Calculated properties

romarchite (SnO) | LDA (VWN) | theoretical minimum direct band gap: 1.994 eV [measured: smallest direct gap 2.5 eV]